Calculated properties

At the anisotropic Eliashberg theory in r2SCAN level, CrB-type YSi (Cmcm) shows a superconducting temperature by anisotropic Eliashberg theory in r2SCAN, with any correction for spin-orbit coupling of 0.0 K.

At the anisotropic Eliashberg theory in r2SCAN level, D022 TiAl3 (I4/mmm) (spin-orbit: if heavy) shows a superconducting temperature by anisotropic Eliashberg theory in r2SCAN, with any correction for spin-orbit coupling of 0.0 K.

At the anisotropic Eliashberg theory in r2SCAN level, Dy4GaS2 (Cmcm) shows a superconducting temperature by anisotropic Eliashberg theory in r2SCAN, with any correction for spin-orbit coupling of 0.5 K.

According to anisotropic Eliashberg theory in r2SCAN, orthorhombic TbCoSi2 (Cmcm) has a superconducting temperature by anisotropic Eliashberg theory in r2SCAN, with any correction for spin-orbit coupling of 1.2 K.